HSE06 hybrid DFT run on CaBiO2I in P2_1/m finished: theoretical Eg (direct) = 4.28 eV
r2SCAN meta-GGA run on Cs5MnO4 in P-1 finished: theoretical Eg (direct) = 0.98 eV
HSE06 hybrid DFT run on KNb2O4 in Pmm2 finished: theoretical Eg (direct) = 0.36 eV
r2SCAN meta-GGA run on α-gallium germanium telluride finished: theoretical Eg (direct) = 0.61 eV
HSE06 hybrid DFT run on RbCrSe2 in R3m finished: theoretical Eg (direct) = 2.14 eV
HSE06 hybrid DFT run on MgBe3H8 in P-4 finished: theoretical Eg (direct) = 6.75 eV
HSE06 hybrid DFT run on Rb2TeO4 (rubidium tellurate) in I-4 finished: theoretical Eg (direct) = 4.87 eV
r2SCAN meta-GGA run on K2RuTaO6 in P4/mmm finished: theoretical Eg (direct) = 0.59 eV